DFT results

Task: estimate the r2SCAN+SOC result for n-type carriers in Cu₂O₃ (Fdd2, No. 43) (remark: The undoped crystal's own electrons and holes change the coefficient by 10 μV/K or more up to 10¹⁸ per cm³ at 300 K, up to 10²⁰ at 600 K and up to 10²⁰ at 900 K, and the second set's often at heavier doping and lower temperature too. Those values hang on the gap, and on giving electrons and holes the same relaxation time. r2SCAN usually makes a gap too narrow. HSE06 gives these bands a gap of 1.52 eV).
Answer: thermopower at 900 K for a doping level of 1e+18 cm⁻³ -237 μV K⁻¹, thermopower at 900 K for a doping level of 1e+19 cm⁻³ -238 μV K⁻¹, thermopower at 900 K for a doping level of 1e+20 cm⁻³ -243 μV K⁻¹ and thermopower at 900 K for a doping level of 1e+21 cm⁻³ -163 μV K⁻¹

Q: What does r2SCAN give for Ti₅Sn₃ (P6₃/mcm, No. 193)?
A: The pressure coefficient dω/dp of the highest optical phonon is 5.0 cm-1/GPa, the −d ln ω_max/d ln V is 1.78, the min. Grüneisen γ (modes ≥ 50 cm-1) is 0.6 and the K is 114 GPa.

Q: What does r2SCAN+SOC give for mobile holes (h⁺) in Ba₃Sc₂O₅S (P4/mmm, No. 123)?
A: The thermopower at room temperature for a doping level of 1e+18 cm⁻³ is 577 μV K⁻¹, the thermopower at room temperature for a doping level of 1e+19 cm⁻³ is 380 μV K⁻¹, the thermopower at room temperature for a doping level of 1e+20 cm⁻³ is 195 μV K⁻¹ and the thermopower at room temperature for a doping level of 1e+21 cm⁻³ is 76 μV K⁻¹.

Task: estimate the r2SCAN+SOC result for PbCdO3 (Pnma) (remark: The undoped crystal's own electrons and holes change the coefficient by 10 μV/K or more up to 10¹⁹ per cm³ at 300 K, up to 10²⁰ at 600 K and up to 10²¹ at 900 K, and the second set's often at heavier doping and lower temperature too. Those values, of which some even have their sign reversed, hang on the gap, and on giving electrons and holes the same relaxation time. r2SCAN usually makes a gap too narrow. HSE06 gives these bands a gap of 0.80 eV).
Answer: intrinsic Seebeck coefficient at room temperature -234 μV K⁻¹, intrinsic Seebeck coefficient at 600 K -128 μV K⁻¹ and intrinsic Seebeck coefficient at 900 K -107 μV K⁻¹

Q: What does HSE06+SOC give for n-type carriers in HfSnS₃ (Pnma, No. 62)?
A: The thermopower at 900 K for a doping level of 1e+18 cm⁻³ is -686 μV K⁻¹, the thermopower at 900 K for a doping level of 1e+19 cm⁻³ is -488 μV K⁻¹, the thermopower at 900 K for a doping level of 1e+20 cm⁻³ is -290 μV K⁻¹ and the thermopower at 900 K for a doping level of 1e+21 cm⁻³ is -104 μV K⁻¹.

Task: estimate the r2SCAN+U result for YVO₃ (P6₃cm, No. 185) (T/K = 300).
Answer: 100 × F_cubic/F_harmonic at classical thermal displacements 16, 100 × τ_4ph⁻¹/τ_total⁻¹ for heat-carrying modes 3 and percentage of κ_lat carried by phonon coherences 6

Q: What does HSE06 give for SrNi(SO4)2 (R-3)?
A: The clamped-ion dielectric permittivity ε(∞) is 2.82, the optical refractive index is 1.68, the n_max − n_min is 0.023, the reflectance R (hν < Eg) is 0.064 and the αe is 12.6 Å³ per formula unit.

Task: estimate the r2SCAN and r2SCAN+rVV10 result for MgCdSe2 (Pmc21).
Answer: highest polar longitudinal optical phonon frequency 325 1/cm

Q: What does r2SCAN give for monoclinic BaCO₃?
A: The specific heat at constant volume at 298 K is 0.420 J/g·K.

Q: What does r2SCAN+SOC give for mobile holes (h⁺) in Na₂SrP₄O₁₂ (P4/nbm, No. 125)?
A: The maximum S²σ/τ at room temperature is 4.3 ×10¹⁰ W/(m K² s), the maximum S²σ/τ at 600 K is 6.4 ×10¹⁰ W/(m K² s) and the maximum S²σ/τ at 900 K is 7.8 ×10¹⁰ W/(m K² s).

Q: What does r2SCAN give for grandidierite MgAl₃SiO₆(BO₃)?
A: The magnesium phonon band centre is 351 1/cm, the aluminum phonon band centre is 437 1/cm, the silicon phonon band centre is 605 1/cm, the boron phonon band centre is 944 1/cm and the oxygen phonon band centre is 546 1/cm.

Task: estimate the r2SCAN+SOC result for n-type carriers in CsDyS₂ (R3̄m, No. 166).
Answer: thermopower at 900 K for a doping level of 1e+18 cm⁻³ -657 μV K⁻¹, thermopower at 900 K for a doping level of 1e+19 cm⁻³ -459 μV K⁻¹, thermopower at 900 K for a doping level of 1e+20 cm⁻³ -265 μV K⁻¹ and thermopower at 900 K for a doping level of 1e+21 cm⁻³ -101 μV K⁻¹

Q: What does r2SCAN give for Co2P-type MnFeP?
A: The axial strain εa (%) at a volume strain of 1% is 0.49, the axial strain εb (%) at a volume strain of 1% is 0.34 and the percent change in lattice parameter c per 1% change in volume is 0.17.

Task: estimate the r2SCAN result for Sr₂In₂O₅ (C2/m, No. 12).
Answer: vibrational free energy at 50 K 51 meV/atom, vibrational free energy at 100 K 49 meV/atom, vibrational free energy at 200 K 37 meV/atom, vibrational free energy at 298 K 16 meV/atom, vibrational free energy at 600 K -87 meV/atom and vibrational free energy at 1000 K -280 meV/atom

Task: estimate the PBEsol on HSE06 bands+SOC result for n-type carriers in ordered Ga₀.₅Al₀.₅Sb (P4̄m2, No. 115).
Answer: m*_DOS (all valleys, 300 K) 0.25 m0, effective density of states (300 K) 0.32 ×10¹⁹ per cm³, modelled thermoelectric power at 1 × 10¹⁸ carriers/cm³ and 300 K -270 μV K⁻¹, modelled peak thermoelectric power factor at room temperature 53 μW/(cm K²), clamped-ion dielectric permittivity ε(∞) 12.1 and static dielectric constant 13.4

Q: What does r2SCAN give for Er₂Sn₂O₇ (Fd3̄m, No. 227)?
A: The formation energy from the elements is -2.87 eV atom⁻¹.

Task: estimate the r2SCAN result for Y₃CuGeS₇ (P6₃, No. 173).
Answer: yttrium phonon band centre 134 1/cm, copper phonon band centre 146 1/cm, germanium phonon band centre 216 1/cm and sulfur phonon band centre 251 1/cm

Q: What does r2SCAN+SOC give for mobile holes (h⁺) in rhombohedral AgTaO₃ (R3c, No. 161)?
A: The maximum S²σ/τ at room temperature is 27 ×10¹⁰ W/(m K² s), the maximum S²σ/τ at 600 K is 30 ×10¹⁰ W/(m K² s) and the maximum S²σ/τ at 900 K is 29 ×10¹⁰ W/(m K² s).

Task: estimate the HSE06 result for CeB4O6(OH)2Cl (Cc).
Answer: clamped-ion dielectric permittivity ε(∞) 2.83, optical refractive index 1.68, n_max − n_min 0.039, reflectance R (hν < Eg) 0.065 and αe 15.6 Å³ per formula unit

Task: estimate the r2SCAN+SOC result for mobile holes (h⁺) in Cu₂ZnGeSe₂S₂ (Pmn2₁, No. 31) (remark: The undoped crystal's own electrons and holes change the coefficient by 10 μV/K or more up to 10¹⁸ per cm³ at 600 K and up to 10¹⁹ at 900 K, and the second set's often at heavier doping and lower temperature too. Those values, of which some even have their sign reversed, hang on the gap, and on giving electrons and holes the same relaxation time. r2SCAN usually makes a gap too narrow. HSE06 gives these bands a gap of 1.45 eV).
Answer: thermopower at 600 K for a doping level of 1e+18 cm⁻³ 569 μV K⁻¹, thermopower at 600 K for a doping level of 1e+19 cm⁻³ 388 μV K⁻¹, thermopower at 600 K for a doping level of 1e+20 cm⁻³ 208 μV K⁻¹ and thermopower at 600 K for a doping level of 1e+21 cm⁻³ 100 μV K⁻¹

Task: estimate the r2SCAN result for LiTaO₂ (P6₃/mmc, No. 194) (T/K = 300).
Answer: 100 × F_cubic/F_harmonic at classical thermal displacements 12, 100 × τ_4ph⁻¹/τ_total⁻¹ for heat-carrying modes 8 and percentage of κ_lat carried by phonon coherences 0.00

Task: estimate the r2SCAN result for Cu₂MnSiS₄ (I4̄2m, No. 121).
Answer: one-dimensional r.m.s. amplitude of vibration of copper atoms at 298 K 0.123 Å, one-dimensional r.m.s. amplitude of vibration of manganese atoms at 298 K 0.113 Å, one-dimensional r.m.s. amplitude of vibration of silicon atoms at 298 K 0.085 Å and one-dimensional r.m.s. amplitude of vibration of sulfur atoms at 298 K 0.094 Å

Q: What does r2SCAN give for La3Bi5O12 (I-43m) (remark: signs depend on the cell's orientation)?
A: The ionic Pockels coefficient r41 is -2.11 pm/V.

Q: What does r2SCAN+U give for BiMnO(AsO₄) (P1̄, No. 2)?
A: The rms displacement u_rms of Bi along [100] at T = 298 K is 0.087 Å, the root-mean-square displacement of bismuth atoms along b at 298 K is 0.095 Å, the square root of the c-axis mean-square displacement (MSD) of Bi at 298 K is 0.076 Å, the rms displacement u_rms of Mn along [100] at T = 298 K is 0.085 Å, the root-mean-square displacement of manganese atoms along b at 298 K is 0.099 Å and the square root of the c-axis mean-square displacement (MSD) of Mn at 298 K is 0.100 Å.

Q: What does r2SCAN give for Ba₃ZrSn₂O₉ (P3̄m1, No. 164)?
A: The dimensionless Fröhlich coupling strength for electrons is 1.70, the stabilisation energy of the electron polaron is 108 meV, the electron polaron effective mass is 0.49 m0, the Fröhlich polaron coupling constant for holes is 3.76, the polaron binding energy for holes is 247 meV and the polaron mass for holes is 4.6 m0.

Task: estimate the HSE06+SOC result for mobile holes (h⁺) in alpha-rhombohedral B.
Answer: thermopower at 900 K for a doping level of 1e+18 cm⁻³ 539 μV K⁻¹, thermopower at 900 K for a doping level of 1e+19 cm⁻³ 343 μV K⁻¹ and thermopower at 900 K for a doping level of 1e+20 cm⁻³ 166 μV K⁻¹

Task: estimate the r2SCAN+SOC result for n-type carriers in Sr₃In₅ (Cmcm, No. 63) (remark: The undoped crystal's own electrons and holes change the coefficient by 10 μV/K or more up to 10²¹ per cm³ at 300 K, up to 10²¹ at 600 K and up to 10²¹ at 900 K, and the second set's often at heavier doping and lower temperature too. Those values, of which some even have their sign reversed, hang on the overlap, and on giving electrons and holes the same relaxation time. r2SCAN can close a real gap. HSE06 gives these bands no gap).
Answer: thermopower at 600 K for a doping level of 1e+18 cm⁻³ 13 μV K⁻¹, thermopower at 600 K for a doping level of 1e+19 cm⁻³ 13 μV K⁻¹, thermopower at 600 K for a doping level of 1e+20 cm⁻³ 14 μV K⁻¹ and thermopower at 600 K for a doping level of 1e+21 cm⁻³ 22 μV K⁻¹

Task: estimate the r2SCAN result for Cu₂In₂O₅ (Pna2₁, No. 33).
Answer: specific heat at constant volume at 298 K 0.410 J/g·K

Task: estimate the PBEsol result for EuCuSb (P6₃/mmc, No. 194).
Answer: a-axis resistivity at room temperature 26 μΩ-cm and c-axis resistivity at room temperature 97 μΩ-cm

Task: estimate the r2SCAN result for Cs₃Ta(O₂)₄ (I4̄2m, No. 121) (T/K = 300).
Answer: phonon thermal conductivity in the a direction inside one 100 nm grain 0.64 W/(m K), κL ∥ b (within one 100 nm grain) 0.64 W/(m K) and intragrain lattice thermal conductivity along c for a grain size of 100 nm 0.69 W/(m K)

Q: What does HSE06+SOC give for n-type carriers in Na₂HPO₃ (P2₁/c, No. 14)?
A: The thermopower at 900 K for a doping level of 1e+18 cm⁻³ is -709 μV K⁻¹, the thermopower at 900 K for a doping level of 1e+19 cm⁻³ is -510 μV K⁻¹, the thermopower at 900 K for a doping level of 1e+20 cm⁻³ is -313 μV K⁻¹ and the thermopower at 900 K for a doping level of 1e+21 cm⁻³ is -122 μV K⁻¹.

Task: estimate the HSE06+SOC result for holes in Sr2(O2)F2 (C2/m).
Answer: maximum S²σ/τ at room temperature 8.4 ×10¹⁰ W/(m K² s), maximum S²σ/τ at 600 K 14 ×10¹⁰ W/(m K² s) and maximum S²σ/τ at 900 K 20 ×10¹⁰ W/(m K² s)